Computed values

With SevenNet-l3i5 (machine-learned potential), we obtain for MgLiCuSnS4 in I-4 (+1% biaxial strain in the (001) plane) a lowest optical phonon frequency at Γ (imaginary shown as negative) of 78.49 cm-1. Calculations on BaCa4Cd in P4/mmm, tetragonal (-3% biaxial strain in the (001) plane) with hybrid DFT (HSE06) yield a lowest optical phonon frequency at Γ (imaginary shown as negative) of 34.83 cm-1. With DFT (r2SCAN), we obtain for LiCu2BiS4 in I-42m (+1.5% biaxial strain in the (001) plane, other dimensions held) a lowest optical phonon frequency at Γ (imaginary shown as negative) of 73.13 cm-1. Calculations on LuAsO4 in I41/a (on the lattice of LuVO4) with DFT-PBEsol yield a lowest optical phonon frequency at Γ (imaginary shown as negative) of 117.1 cm-1, an ε∞ (isotropic average) of 4.167, a long-wavelength index of refraction (isotropic average) of 2.041 and a linear birefringence (e-ray index minus o-ray index) of -0.052. Calculations on BaSrZn2 in P4/mmm, tetragonal with DFT-PBEsol yield a lowest optical phonon frequency at Γ (imaginary shown as negative) of 67.64 cm-1, a 300 K lattice-scattering resistivity in the basal plane of 23.86 uOhm cm, a phonon resistivity ρph parallel to c at room temperature of 36.97 uOhm cm, a total EPC strength λ of 0.418 and an electron mean free path (EMFP) at room temperature of 6.210 nm. Calculations on GeBi2Te4 in R-3m, rhombohedral (-1.5% uniaxial strain along [0001]) with r²SCAN+rVV10 yield a lowest optical phonon frequency at Γ (imaginary shown as negative) of 26.78 cm-1. Calculations on RbLiCdF6 in P312 with PET-MAD-S 1.6 (machine-learned potential) yield a lowest optical phonon frequency at Γ (imaginary shown as negative) of 71.05 cm-1. Calculations on BrF5 in Cmc21 (at 4.5 GPa) with r²SCAN+D3(BJ) yield a lowest optical phonon frequency at Γ (imaginary shown as negative) of -61.15 cm-1. With DFT-PBEsol, we obtain for W3NbC2Si2 in P3m1, trigonal a lowest optical phonon frequency at Γ (imaginary shown as negative) of 78.89 cm-1. With DFT (r2SCAN), we obtain for InGa3Sb2As2 in R3m, rhombohedral a lowest optical phonon frequency at Γ (imaginary shown as negative) of 37.41 cm-1. Calculations on LaMn2GeSi in I4mm with DFT-PBEsol yield a lowest optical phonon frequency at Γ (imaginary shown as negative) of 140.0 cm-1. With hybrid DFT (HSE06), we obtain for TaWSi2 in Amm2 a lowest optical phonon frequency at Γ (imaginary shown as negative) of 124.2 cm-1. With DFT (r2SCAN), we obtain for Ga4AlN4As in I-4m2, tetragonal (at 5 GPa) a lowest optical phonon frequency at Γ (imaginary shown as negative) of 76.17 cm-1. With DFT (r2SCAN), we obtain for Rb2GaF5 in P4/mmm, tetragonal (on the lattice of K2GaF5) a lowest optical phonon frequency at Γ (imaginary shown as negative) of 74.09 cm-1, an ε∞ (isotropic average) of 2.019, a long-wavelength index of refraction (isotropic average) of 1.421 and a linear birefringence (e-ray index minus o-ray index) of 0.029. With DFT-PBEsol, we obtain for GaAl2BP4 in R3m, rhombohedral a lowest optical phonon frequency at Γ (imaginary shown as negative) of 73.77 cm-1. Calculations on SiGe in P-6m2, hexagonal with DFT-PBEsol yield a lowest optical phonon frequency at Γ (imaginary shown as negative) of 60.21 cm-1. Calculations on Pb2CGe in P3m1, trigonal with DFT (r2SCAN) yield a lowest optical phonon frequency at Γ (imaginary shown as negative) of 20.20 cm-1. Calculations on TaVCu6Zn4 in I4/mmm, tetragonal with DFT (r2SCAN) yield a lowest optical phonon frequency at Γ (imaginary shown as negative) of 87.74 cm-1. Calculations on SrZnP in C2/m, monoclinic with DFT (LDA) yield a lowest optical phonon frequency at Γ (imaginary shown as negative) of 110.7 cm-1. Calculations on Hf4IrAu in P4/mmm (+3% uniaxial strain along [001]) with DFT-PBEsol yield a lowest optical phonon frequency at Γ (imaginary shown as negative) of 63.92 cm-1. Calculations on Zr2SnS2Se4 in P3m1, trigonal (+2.4% uniaxial strain along [11-20]) with MACE-MPA-0+D3(BJ) (machine-learned potential) yield a lowest optical phonon frequency at Γ (imaginary shown as negative) of 15.91 cm-1. Calculations on Sc3Co in P63/mmc, hexagonal (on the lattice of Sc3Sn) with PET-OMat-S (machine-learned potential) yield a lowest optical phonon frequency at Γ (imaginary shown as negative) of -125.5 cm-1. With vdW-DF-cx, we obtain for ScPdP in F-43m, cubic a lowest optical phonon frequency at Γ (imaginary shown as negative) of 228.1 cm-1. Calculations on KGaSiSeS3 in P1, triclinic with DFT (r2SCAN) yield a lowest optical phonon frequency at Γ (imaginary shown as negative) of 53.71 cm-1.